Computed values

With r²SCAN, we obtain for Mo3Hf on amorphous ZrO2 (remark: a learned potential made the glass) a work function of the parted electrode of 3.85 eV and a unrelaxed work of separation of 3.45 J/m².
With r2SCAN+rVV10 with HSE06 band edges, we obtain for an Im-3m Ta (110) contact to Pnma SrV<sub>2</sub>O<sub>6</sub> (100) (remark: this method failed a lab check: a barrier's change between two metals on one substrate) an electron barrier of 0.488 eV and a hole barrier of 3.72 eV.
Calculations on a film of P6<sub>3</sub>/mmc AlTi<sub>4</sub>N<sub>3</sub> (0001) on Pca2<sub>1</sub> ZrO<sub>2</sub> (210) with r2SCAN+rVV10 (remark: this method failed a lab check: work of separation) yield a work of separation of 2.17 J/m².
Calculations on Pmc2<sub>1</sub> AlInN<sub>2</sub> (010) [wurtzite (10-10)] grown on Cm ScAl<sub>3</sub>N<sub>4</sub> (010) [wurtzite (11-20)] with r2SCAN+rVV10 with HSE06 band edges yield a valence offset (film less substrate) of 0.204 eV and a conduction offset (film less substrate) of -2.32 eV.